Computed values

h-BN (P63/mmc), +1.5% uniaxial strain along [1-100] by GFN1-xTB (tight binding) → energy relative to the unstrained cell 4.888 meV/atom, uniaxial stress, positive in tension 11.31 GPa
AlS, sheet by MACE-MPA-0 (machine-learned potential) → lowest optical phonon at the zone centre (negative if imaginary) 75.20 cm⁻¹
Ga₃NPAs (Cm) by DFT (PBE) → density of states within about 0.4 eV of the Fermi level 0.029 states/eV per atom
WMoP₂Cl₂ (P6̄m2), external pressure of 6 GPa by PBE+D3(BJ) → density of states within about 0.2 eV of the Fermi level 0.645 states/eV per atom